Simulation summary

When Ni$_{4}$Te$_{3}$SO$_{4}$ (space group I4mm) (AFM stacking of FM (110) layers) is calculated with PBEsol, the magnetic moment is 0.02 μB/atom.
We ran r2SCAN on TiV$_{2}$MoO$_{6}$ (space group R3) (remark: doubtful: it includes the strain energy of another functional's geometry) and found that its formation enthalpy is -2.59 eV per atom.
When RbBrF$_{2}$ (space group R-3m) is calculated with r2SCAN, the electron band mass is 1.16 m_0.
When SrZrSb (space group I4/mmm) (+3.6% biaxial strain in the (001) plane, other dimensions held) is calculated with TM, the N(E) within ~0.2 eV of E$_{F}$ is 1.026 states/eV per atom, the strain energy is 26.70 meV/atom and the mean in-plane stress σ$_{∥}$ (positive = tensile) is 3.879 GPa.